DFT results

At the RPBE level, diffusion of the N self-interstitial along the Σ5 (310)[001] symmetric tilt grain boundary in rock-salt TiN (remark: not checked against measurements) shows a defect formation energy at the boundary minus that of the same defect in bulk TiN of -3.67 eV.